Calculated properties

With HSE06, we obtain for a pair made of a Hf-for-Al substitution and H at an interstitial site (Hf_{Al}–H_{i}) in 2H-AlN (charge -1, spin 1/2, about C1 symmetry, nucleus: H with 2 Al at 1.80 to 1.81 Å and 1 Hf at 1.86 Å, part of the defect, 1.86 Å from the atom with the most spin) a principal ¹H hyperfine value (smallest in size) of 2.63 MHz, a principal ¹H hyperfine value (middle in size) of -4.98 MHz and a principal ¹H hyperfine value (largest in size) of -6.49 MHz.